Within DFT-HSE06, CaH2 [Fm-3m] (biaxial ε∥ = +0.5%, (001) plane) is found to have a theoretical bandgap of 1.1 eV.

Within DFT-r2SCAN, Pt3CoGeSi3 [Pm] is found to have an a-axis lattice constant of 5.420 Å, a unit-cell parameter b of 3.560 Å, a unit-cell parameter c of 6.010 Å, a ρ of 11.47 g/cc, an avg. NN distance rNN of 2.362 Å and a ∠(a, c) of the conventional cell of 90.10 °.

AlHgY2 [P4/mmm] was studied in DFT-PBEsol, where its lowest Γ-point phonon frequency excluding acoustic modes (imaginary reported as negative) equals 82.91 cm⁻¹.

Within DFT-HSE06, Li4CuCl5 [R3m] is found to have a theoretical smallest direct gap of 3.691 eV.

Within SevenNet-l3i5+D3(BJ) (machine-learned potential), SnS2O6 [P-3m1] (remark: without LO-TO splitting) is found to have a highest phonon wavenumber at q = 0 (without LO–TO splitting) of 1029 cm⁻¹.

Within SCAN, V2WC [Cmcm] (remark: doubtful: it includes the strain energy of another functional's geometry) is found to have a ΔHf of -0.3 eV per atom.

Within DFT-PBEsol, Co4Sc5Sb [P4/mmm] (alternating spin-up and spin-down (110) planes) (remark: doubtful) is found to have a largest on-site spin moment of 0.269 μ_B.

Within PET-OMat-S (machine-learned potential), ZnIr2YLa [Pmmn] (under 4.5 GPa) is found to have a volume per atom of 20 Å³/atom.

Mg2Pt2ZnIn [P-4m2] (at 4 GPa) was studied in DFT-HSE06, where its volume per atom equals 19 Å³/atom.

In3AlP3Bi [Pm] was studied in DFT-r2SCAN, where its ΔHf equals -0.3 eV per atom.

Within vdW-DF-C09, VTa2HfC3 [R3m] (remark: doubtful: it includes the strain energy of another functional's geometry) is found to have a ΔHf of -0.7 eV per atom.

AgPb2As3 [Cc] (on the lattice of AgGe2As3) was studied in DFT-PBEsol, where its density of electronic states g(E) within roughly 0.4 eV on either side of the Fermi level equals 0.451 states/eV per atom.